DFT results

a-In–Ga–Zn–O with cation ratio In:Ga:Zn = 2:3:1, O atom (neighbours Ga at 1.82 Å (which has 4 O), Ga at 1.85 Å (5 O), Zn at 1.94 Å (4 O)), quenched structure 3, no defects, broadening of 1 eV, energy axis shifted so the ZnO peak matches experiment by LAK with a full core hole on r2SCAN geometries (remark: not checked against measurements; a learned potential made the glass) -> O K-edge XANES peak height (absolute cross section, peak 1 of 2) 1.21 Mb, σ_peak (O K-edge, 2nd of 2 peaks) 0.41 Mb
amorphous In-Ga oxide (In:Ga = 2:1), O atom (neighbours In at 2.06 Å (which has 5 O), In at 2.15 Å (6 O), In at 2.20 Å (6 O), In at 2.36 Å (6 O)), defect-free, quenched sample 3, 1 eV broadening, energy scale calibrated to ZnO's measured peak by r2SCAN with half a core hole (remark: not checked against measurements; a learned potential made the glass) -> O K-edge XANES peak height (absolute cross section, peak 1 of 3) 1.11 Mb, σ_peak (O K-edge, 2nd of 3 peaks) 0.75 Mb, O K-edge XANES intensity at the top of peak 3 of 3 (as a cross section) 0.98 Mb
amorphous gallium-zinc oxide (1:5 Ga:Zn), O atom (neighbours Zn at 1.90 Å (which has 4 O), Zn at 1.96 Å (4 O), Zn at 1.97 Å (4 O), Zn at 2.03 Å (4 O)), quenched structure 4, no defects, broadening of 1 eV, energy axis shifted so the ZnO peak matches experiment by r2SCAN with a full core hole (remark: not checked against measurements; a learned potential made the glass) -> O K-edge XANES peak height (absolute cross section, peak 1 of 3) 0.94 Mb, σ_peak (O K-edge, 2nd of 3 peaks) 0.86 Mb, O K-edge XANES intensity at the top of peak 3 of 3 (as a cross section) 0.87 Mb
amorphous In-Ga-Zn oxide (In:Ga:Zn = 2:1:1), O atom (of a hydroxyl; neighbours Zn at 2.00 Å (which has 4 O), In at 2.26 Å (5 O), In at 2.40 Å (5 O); H at 0.983 Å; 0.98 Å from the defect) at interstitial H (charge +1; as a hydroxyl; nearest metals Zn at 2.6 Å, In at 2.7 Å, In at 3.0 Å, In at 3.0 Å and In at 3.0 Å), 1 eV broadening, energy scale calibrated to ZnO's measured peak by r2SCAN with a full core hole (remark: not checked against measurements; a learned potential made the glass; includes a lasting rearrangement of the glass) -> O K-edge XAS cross section at the maximum of the sole peak 1.45 Mb
amorphous In2O3, O atom (neighbours In at 2.11 Å (which has 5 O), In at 2.14 Å (5 O), In at 2.33 Å (6 O), In at 2.39 Å (6 O); 2.53 Å from the defect) at an O vacancy (charge +2; the missing O was bonded to 3 In; nearest metals In at 2.3 Å, In at 2.3 Å, In at 2.6 Å, In at 3.0 Å and In at 3.5 Å), 1 eV smearing, energy calibration from the experimental ZnO peak position by r2SCAN with a full core hole (remark: not checked against measurements; a learned potential made the glass; includes a lasting rearrangement of the glass) -> O K-edge XANES peak height (absolute cross section, peak 1 of 3) 0.88 Mb, σ_peak (O K-edge, 2nd of 3 peaks) 0.75 Mb, O K-edge XANES intensity at the top of peak 3 of 3 (as a cross section) 0.52 Mb
a-In–Ga–Zn–O with cation ratio In:Ga:Zn = 2:2:1, mean spectrum of 8 random O atoms, quenched structure 6, no defects, broadening of 1 eV, energy axis shifted so the ZnO peak matches experiment by r2SCAN with half a core hole (remark: not checked against measurements; a learned potential made the glass) -> O K-edge XANES peak height (absolute cross section, peak 1 of 2) 0.88 Mb, σ_peak (O K-edge, 2nd of 2 peaks) 0.91 Mb
amorphous In-Zn oxide (In:Zn = 1:5), O atom (neighbours Zn at 1.94 Å (which has 4 O), Zn at 1.96 Å (4 O), Zn at 1.96 Å (4 O), Zn at 2.03 Å (5 O)), defect-free, quenched sample 5, 1 eV broadening, energy scale calibrated to ZnO's measured peak by LAK with a full core hole on r2SCAN geometries (remark: not checked against measurements; a learned potential made the glass) -> O K-edge XANES peak height (absolute cross section, peak 1 of 3) 1.13 Mb, σ_peak (O K-edge, 2nd of 3 peaks) 1.00 Mb, O K-edge XANES intensity at the top of peak 3 of 3 (as a cross section) 0.46 Mb
amorphous In-Ga oxide (In:Ga = 1:2), mean spectrum of 8 random O atoms, defect-free, quenched sample 3, 1 eV broadening, energy scale calibrated to ZnO's measured peak by r2SCAN with a full core hole (remark: not checked against measurements; a learned potential made the glass) -> O K-edge XANES peak height (absolute cross section, peak 1 of 2) 0.86 Mb, σ_peak (O K-edge, 2nd of 2 peaks) 0.82 Mb
amorphous In-Ga oxide (In:Ga = 1:5), O atom (neighbours Ga at 1.86 Å (which has 4 O), Ga at 1.87 Å (4 O), In at 2.17 Å (6 O)), defect-free, quenched sample 8, 1 eV broadening, energy scale calibrated to ZnO's measured peak by r2SCAN with a full core hole (remark: not checked against measurements; a learned potential made the glass) -> O K-edge XANES peak height (absolute cross section, peak 1 of 3) 0.98 Mb, σ_peak (O K-edge, 2nd of 3 peaks) 1.05 Mb, O K-edge XANES intensity at the top of peak 3 of 3 (as a cross section) 0.39 Mb
a-In–Ga–Zn–O with cation ratio In:Ga:Zn = 1:4:1, O atom (of a hydroxyl; neighbours Zn at 1.91 Å (which has 4 O), In at 2.18 Å (6 O); H at 0.973 Å; 0.97 Å from the defect) at interstitial H (charge +1; as a hydroxyl; nearest metals Zn at 2.4 Å, Ga at 2.6 Å, In at 2.7 Å, Ga at 2.9 Å and Ga at 3.3 Å), 1 eV smearing, energy calibration from the experimental ZnO peak position by r2SCAN with half a core hole (remark: not checked against measurements; a learned potential made the glass) -> O K-edge XANES peak height (absolute cross section, peak 1 of 3) 0.90 Mb, σ_peak (O K-edge, 2nd of 3 peaks) 1.33 Mb, O K-edge XANES intensity at the top of peak 3 of 3 (as a cross section) 0.48 Mb
low-density amorphous structure of InGaZnO4 at 4.75 grams per cubic centimetre, O atom (neighbours Ga at 1.80 Å (which has 4 O), Ga at 1.84 Å (4 O), Zn at 2.03 Å (4 O)), quenched structure 6, no defects, broadening of 1 eV, energy axis shifted so the ZnO peak matches experiment by LAK with a full core hole on r2SCAN geometries (remark: not checked against measurements; a learned potential made the glass) -> O K-edge XAS cross section at the maximum of the sole peak 1.16 Mb
amorphous indium-zinc oxide (2:1 In:Zn), O atom (neighbours In at 2.06 Å (which has 6 O), In at 2.10 Å (5 O), In at 2.15 Å (6 O)), quenched structure 1, no defects, broadening of 1 eV, energy axis shifted so the ZnO peak matches experiment by r2SCAN with half a core hole (remark: not checked against measurements; a learned potential made the glass) -> O K-edge XANES peak height (absolute cross section, peak 1 of 3) 1.15 Mb, σ_peak (O K-edge, 2nd of 3 peaks) 0.76 Mb, O K-edge XANES intensity at the top of peak 3 of 3 (as a cross section) 0.78 Mb
a-In–Ga–Zn–O with cation ratio In:Ga:Zn = 2:1:2, O atom (neighbours Ga at 1.97 Å (which has 5 O), In at 2.13 Å (7 O), In at 2.17 Å (5 O), Zn at 2.40 Å (5 O)), quenched structure 5, no defects, broadening of 1 eV, energy axis shifted so the ZnO peak matches experiment by r2SCAN with a full core hole (remark: not checked against measurements; a learned potential made the glass) -> O K-edge XANES peak height (absolute cross section, peak 1 of 2) 1.04 Mb, σ_peak (O K-edge, 2nd of 2 peaks) 1.11 Mb
a-In–Ga–Zn–O with cation ratio In:Ga:Zn = 1:1:2, O atom (neighbours Zn at 1.90 Å (which has 4 O), Zn at 2.02 Å (4 O), In at 2.11 Å (6 O), In at 2.20 Å (6 O)), quenched structure 7, no defects, broadening of 1 eV, energy axis shifted so the ZnO peak matches experiment by LAK with a full core hole on r2SCAN geometries (remark: not checked against measurements; a learned potential made the glass) -> O K-edge XANES peak height (absolute cross section, peak 1 of 2) 0.94 Mb, σ_peak (O K-edge, 2nd of 2 peaks) 1.00 Mb
a-In–Ga–Zn–O with cation ratio In:Ga:Zn = 10:1:1, O atom (of a hydroxyl; neighbours In at 2.14 Å (which has 6 O), In at 2.25 Å (6 O), In at 2.30 Å (6 O); H at 0.989 Å; 0.99 Å from the defect) at interstitial H (charge +1; as a hydroxyl; nearest metals In at 2.4 Å, In at 2.6 Å, In at 2.7 Å, In at 2.8 Å and In at 3.1 Å), 1 eV smearing, energy calibration from the experimental ZnO peak position by r2SCAN with a full core hole (remark: not checked against measurements; a learned potential made the glass) -> O K-edge XANES peak height (absolute cross section, peak 1 of 3) 1.12 Mb, σ_peak (O K-edge, 2nd of 3 peaks) 0.97 Mb, O K-edge XANES intensity at the top of peak 3 of 3 (as a cross section) 0.83 Mb
amorphous indium-zinc oxide (1:3 In:Zn), O atom (neighbours Zn at 1.90 Å (which has 4 O), Zn at 2.01 Å (4 O), Zn at 2.02 Å (4 O), In at 2.08 Å (5 O); 2.39 Å from the defect) at an O vacancy (charge +2; the missing O was bonded to 2 In and 2 Zn; nearest metals Zn at 2.1 Å, Zn at 2.5 Å, In at 2.5 Å, Zn at 2.9 Å and In at 2.9 Å), 1 eV smearing, energy calibration from the experimental ZnO peak position by r2SCAN with half a core hole (remark: not checked against measurements; a learned potential made the glass; includes a lasting rearrangement of the glass) -> O K-edge XANES peak height (absolute cross section, peak 1 of 3) 0.79 Mb, σ_peak (O K-edge, 2nd of 3 peaks) 1.12 Mb, O K-edge XANES intensity at the top of peak 3 of 3 (as a cross section) 0.62 Mb
amorphous indium-zinc oxide (1:2 In:Zn), O atom (neighbours Zn at 1.97 Å (which has 4 O), Zn at 1.99 Å (4 O), Zn at 2.09 Å (4 O), In at 2.16 Å (5 O)), quenched structure 4, no defects, broadening of 1 eV, energy axis shifted so the ZnO peak matches experiment by r2SCAN with a full core hole (remark: not checked against measurements; a learned potential made the glass) -> O K-edge XANES peak height (absolute cross section, peak 1 of 2) 0.89 Mb, σ_peak (O K-edge, 2nd of 2 peaks) 0.89 Mb
amorphous Ga2O3, O atom (neighbours Ga at 1.81 Å (which has 4 O), Ga at 1.86 Å (5 O), Ga at 2.08 Å (4 O); 2.18 Å from the defect) at an O vacancy (charge 0; the missing O was bonded to 3 Ga; nearest metals Ga at 1.4 Å, Ga at 1.7 Å, Ga at 2.3 Å, Ga at 3.0 Å and Ga at 3.6 Å), 1 eV broadening, energy scale calibrated to ZnO's measured peak by r2SCAN with a full core hole (remark: not checked against measurements; a learned potential made the glass) -> O K-edge XANES peak height (absolute cross section, peak 1 of 4) 0.90 Mb, σ_peak (O K-edge, 2nd of 4 peaks) 0.89 Mb, O K-edge XANES intensity at the top of peak 3 of 4 (as a cross section) 0.88 Mb, maximum cross-section of the 4th of 4 peaks in the O K-edge absorption spectrum 0.39 Mb
amorphous Ga-Zn oxide (Ga:Zn = 1:1), O atom (neighbours Ga at 1.83 Å (which has 4 O), Zn at 1.92 Å (3 O), Zn at 1.92 Å (4 O); 2.86 Å from the defect) at an O vacancy (charge 0; the missing O was bonded to 1 Ga and 2 Zn; nearest metals Ga at 1.5 Å, Zn at 1.6 Å, Zn at 1.7 Å, Zn at 3.5 Å and Zn at 3.6 Å), 1 eV broadening, energy scale calibrated to ZnO's measured peak by r2SCAN with a full core hole (remark: not checked against measurements; a learned potential made the glass) -> O K-edge XANES peak height (absolute cross section, peak 1 of 4) 0.99 Mb, σ_peak (O K-edge, 2nd of 4 peaks) 0.84 Mb, O K-edge XANES intensity at the top of peak 3 of 4 (as a cross section) 0.81 Mb, maximum cross-section of the 4th of 4 peaks in the O K-edge absorption spectrum 0.53 Mb
a-In–Ga–Zn–O with cation ratio In:Ga:Zn = 1:3:6, O atom (neighbours Ga at 1.83 Å (which has 4 O), Zn at 1.85 Å (3 O), Zn at 2.01 Å (4 O); 2.59 Å from the defect) at an O vacancy (charge 0; the missing O was bonded to 2 Ga and 1 Zn; nearest metals Ga at 1.5 Å, Ga at 1.6 Å, Zn at 2.4 Å, Ga at 3.3 Å and Zn at 3.5 Å), 1 eV smearing, energy calibration from the experimental ZnO peak position by LAK with a full core hole on r2SCAN geometries (remark: not checked against measurements; a learned potential made the glass) -> O K-edge XANES peak height (absolute cross section, peak 1 of 3) 1.03 Mb, σ_peak (O K-edge, 2nd of 3 peaks) 0.69 Mb, O K-edge XANES intensity at the top of peak 3 of 3 (as a cross section) 0.49 Mb
amorphous In-Ga-Zn oxide (In:Ga:Zn = 2:1:3), O atom (of a hydroxyl; neighbours Zn at 1.93 Å (which has 5 O), In at 2.10 Å (6 O); H at 0.973 Å; 0.97 Å from the defect) at interstitial H (charge +1; as a hydroxyl; nearest metals Zn at 2.6 Å, Ga at 2.8 Å, In at 2.8 Å, In at 2.8 Å and Ga at 2.9 Å), 1 eV broadening, energy scale calibrated to ZnO's measured peak by r2SCAN with half a core hole (remark: not checked against measurements; a learned potential made the glass; includes a lasting rearrangement of the glass) -> O K-edge XANES peak height (absolute cross section, peak 1 of 2) 0.50 Mb, σ_peak (O K-edge, 2nd of 2 peaks) 1.23 Mb